Calculations on a sheet of GaAsP2 (+1.5% uniaxial strain along a shortest lattice vector, other dimensions held) with DFT (r2SCAN) (remark: doubtful) yield an electron affinity of 5.4 eV.